Calculated properties

[rev-vdW-DF2 on r2SCAN+rVV10 geometries] non-crystalline Ta3N5, reaction Ta-N + NH3 → Ta-NH2 + H-N of one molecule with one Ta-N bond, one representative scissile bond (2.06 Å), attacked Ta centre bound to 5 N, leaving-group N bound to 4 Ta at 100°, 112° and 134° to the scissile bond (remark: barely checked against measurements; a learned potential made the glass; other bonds change too; probably about 0.2 eV too low, to judge by coupled cluster on molecules; the search is unsure in glasses with a metal; the attacked bond doesn't fully break): transition-state energy (relative to the free gas and the empty glass) = 2.28 eV
[rev-vdW-DF2 on r2SCAN+rVV10 geometries] a-SiC:H (42 at.% H, Si40C44H60), reaction Si-CH3 + HBr → Si-Br + CH4 of one molecule with one Si-CH3 bond, at a representative 1.89 Å Si–C bond, with the attacked Si coordinated by 4 C, and the leaving C by 3 H and 1 Si at 111°, 111° and 112° to that bond (remark: barely checked against measurements; the glass is a bond-switching model; probably about 0.2 eV too low, to judge by coupled cluster on molecules): transition-state energy (relative to the free gas and the empty glass) = 1.55 eV, activation barrier (from the molecule's lowest state beside the bond) = 0.70 eV
[rev-vdW-DF2 on r2SCAN+rVV10 geometries] non-crystalline In2O3, reaction In-O + NH3 → In-NH2 + H-O of one molecule with one In-O bond, mean of representative bonds, n = 3 (remark: barely checked against measurements; a learned potential made the glass; probably about 0.2 eV too low, to judge by coupled cluster on molecules; the search is unsure in glasses with a metal; at some sites the attacked bond doesn't fully break; at some sites it includes a lasting rearrangement of the glass): transition-state energy (relative to the free gas and the empty glass) = 2.93 eV
[r2SCAN on r2SCAN+rVV10 geometries] Si28B6P4O75 glass (a borophosphosilicate with Si, B and P in the atomic proportions 14:3:2), reaction B-O + HBr → B-Br + H-O of one molecule with one B-O bond, one representative bond, r = 1.38 Å, attacked atom B (neighbors O ×3), leaving atom O (neighbors B ×1, P ×1, bond angle 142°) (remark: barely checked against measurements; the glass is a bond-switching model; probably about 0.2 eV too low, to judge by coupled cluster on molecules; a higher saddle may lie on the way): transition-state energy (relative to the free gas and the empty glass) = 1.87 eV, activation barrier (from the molecule's lowest state beside the bond) = 1.57 eV